Al2B2GaSb5 [R3m] was studied in DFT-PBEsol, where its cell volume per atom equals 24.4 Å^3/atom.
Within WC, GeSc4Te3 [Pm-3m] is found to have an electronic density of states near the Fermi level (within about 0.2 eV) of 0.452 states/eV per atom.
Within GFN1-xTB (tight binding), ZrTi7S8 [P-6m2] is found to have a cell volume per atom of 16.1 Å^3/atom.
NiPtTe10 [C2/m] was studied in BEEF-vdW, where its electronic density of states near the Fermi level (within about 0.4 eV) equals 0.424 states/eV per atom.
C6H5ClN2O2 [Pc] (under 1 GPa) was studied in revPBE0, where its calculated minimum direct band gap equals 3.141 eV.
Within PET-OMat-S (machine-learned potential), CoNb2Ru4W [C2/m] is found to have a lowest zone-center optical phonon frequency (negative if imaginary) of -25.77 1/cm.
Within HISS, WCo2 [C2/m] (at 6 GPa) is found to have an electronic density of states near the Fermi level (within about 0.2 eV) of 0.513 states/eV per atom.
Within DFT (r2SCAN), CoGe2 [C2/m] (+3% (001) biaxial strain) is found to have an electronic density of states near the Fermi level (within about 0.2 eV) of 0.522 states/eV per atom, a strain energy of 17.57 meV/atom and an average in-plane normal stress (+ tensile, − compressive) of 6.261 GPa.
Within DFT-PBEsol, Ag2Cs2HfSe4 [C222] is found to have a cell volume per atom of 30.4 Å^3/atom.
AsLi2S4Tl [I-42m] was studied in hybrid DFT (HSE06), where its formation energy from the elements equals -0.71 eV/atom.
ordered Ge0.75Sn0.25C [Pm] was studied in LAK (remark: doubtful: it includes the strain energy of another functional's geometry), where its formation energy from the elements equals 0.97 eV/atom.
Within PBEsol+DMFT, CrO6RbTe [P312] is found to have a maximum PM-phase persistent d-shell moment of 1.017 Bohr magnetons, a maximum instantaneous local moment of a d shell of 1.849 Bohr magnetons and a mass enhancement factor of 3.077.